Simulation summary

MoCdF₆ (R3̄); AM05; magnetization M 0.25 Bohr magnetons per atom